Calculated properties

Task: estimate the LAK ΔSCF on r2SCAN geometries result for a hydroxyl's O at interstitial H (charge +1) in amorphous Ga-Zn oxide (Ga:Zn = 5:1) (remark: a learned potential made the glass; without the cell's charged background, about 0.2 eV higher per unit of positive charge; some sites include a lasting rearrangement of the glass).
Answer: mean O 1s core-level binding-energy shift over 8 sites (relative to the O mean in the defect-free film) 1.39 eV, O 1s core-level binding energy shift relative to the O average in the defect-free film (minimum over 8 sites) 0.86 eV and maximum ΔE_B(O 1s) over 8 sites, referenced to the mean for O in the defect-free film 1.85 eV

Q: What does r2SCAN ΔSCF give for an O atom (neighbours Zn at 1.89 Å (which has 5 O), Ga at 2.01 Å (5 O), In at 2.13 Å (5 O), Ga at 2.13 Å (5 O); 3.83 Å from the defect) at an O vacancy holding two H (charge 0; as two H on metals; the missing O was bonded to 2 In and 1 Ga; nearest metals In at 1.8 Å, Ga at 2.1 Å, In at 2.4 Å, Ga at 3.1 Å and Zn at 3.4 Å) in amorphous In-Ga-Zn oxide (In:Ga:Zn = 3:1:2) (remark: not checked against measurements; a learned potential made the glass; includes a lasting rearrangement of the glass)?
A: The O 1s XPS binding energy shift vs. the mean over O atoms in the defect-free film is 0.18 eV.

Task: estimate the LAK ΔSCF on r2SCAN geometries result for an O atom (of a hydroxyl; neighbours Zn at 2.01 Å (which has 4 O), Ga at 2.15 Å (5 O), In at 2.30 Å (5 O); H at 0.993 Å; 0.99 Å from the defect) at interstitial H (charge +1; as a hydroxyl; nearest metals Zn at 2.5 Å, Ga at 2.6 Å, Zn at 2.6 Å, In at 2.6 Å and In at 2.8 Å) in low-density amorphous InGaZnO₄ (4.75 g/cm³) (remark: a learned potential made the glass; without the cell's charged background, about 0.2 eV higher per unit of positive charge).
Answer: O 1s XPS binding energy shift vs. the mean over O atoms in the defect-free film 2.05 eV

Q: What does HSE06 ΔSCF on r2SCAN+rVV10 geometries give for an O atom (in Cl2HMoO2; bonded to Mo, and to 2 Si of the surface) of reacted MoO2Cl2 (split into Cl2MoO (on H and Si) and O (on Si)) on Si(111), with one H on each top Si atom (coverage 0.87 per nm²) (remark: not checked against measurements; other products may be lower)?
A: The O 1s binding energy minus that of O bonded to Mo in gaseous MoO₂Cl₂ is -1.94 eV.

Q: What does HSE06 ΔSCF give for an O atom (bonded to 2 Si at 1.61 to 1.65 Å with an angle of 152°; 4.2 Å from the defect's centre; 0.9 Å into the amorphous SiO2 from the interface) at interstitial H (charge -1; 0.6 Å into the amorphous SiO2 from the interface) in a stack of SiO₂/Si(111) stack (remark: atoms' shifts narrowly missed their lab check; one small model of the interface; a lower structure may be missing)?
A: The ΔBE(O 1s) vs. the interior mean of defect-free amorphous SiO₂ is -1.39 eV.

Task: estimate the LAK ΔSCF on r2SCAN geometries result for an O atom (neighbours Zn at 1.93 Å (which has 4 O), In at 2.07 Å (5 O), In at 2.12 Å (5 O)) in amorphous indium gallium zinc oxide with an atomic ratio of In:Ga:Zn = 5:1:6 (defect-free, melt-quenched sample 4) (remark: not checked against measurements; a learned potential made the glass).
Answer: O 1s XPS binding energy shift vs. the mean over O atoms in the defect-free film -0.10 eV

Task: estimate the r2SCAN ΔSCF result for Sn on Si's site next to a vacancy of O in alpha-quartz SiO2 (P3221) (charge +2, atom: O with 1 Si at 1.63 Å and 1 Sn at 1.93 Å, 1.9 Å from the defect) (remark: such values missed their lab check; an unsure alignment).
Answer: O 1s core-electron binding energy shift (ΔCEBE) relative to the pristine lattice 0.99 eV and initial-state contribution to the O 1s core-level shift relative to the perfect crystal 1.74 eV

Task: estimate the r2SCAN ΔSCF result for an O atom (neighbours Ga at 1.83 Å (which has 4 O), Ga at 1.85 Å (4 O), Zn at 1.99 Å (5 O); 2.86 Å from the defect) at an O vacancy holding one H (charge +1; as H on metal; the missing O was bonded to 1 In, 2 Ga and 1 Zn; nearest metals Zn at 1.9 Å, In at 2.0 Å, Ga at 2.4 Å, Ga at 2.9 Å and Ga at 3.2 Å) in amorphous In-Ga-Zn oxide (In:Ga:Zn = 1:2:1) (remark: not checked against measurements; a learned potential made the glass; includes a lasting rearrangement of the glass; without the cell's charged background, about 0.2 eV higher per unit of positive charge).
Answer: O 1s XPS binding energy shift vs. the mean over O atoms in the defect-free film 0.55 eV